Compound & Space group & Method & Remark & Formation energy [eV per atom] \\
\hline
Au2 S3 Si1 & #36 & LAK & doubtful: it includes the strain energy of another functional's geometry & -0.48 \\
Cu2 In2 S1 Se2 Te1 & #5 & PET-MAD-S 1.6 (machine-learned potential) & - & -0.52 \\
Mg4BiSbAs2O12 & Amm2 & mBEEF & - & -2.15 \\
Ba1 Ca1 Se4 Sr2 & #10 & AM05 & - & -1.99 \\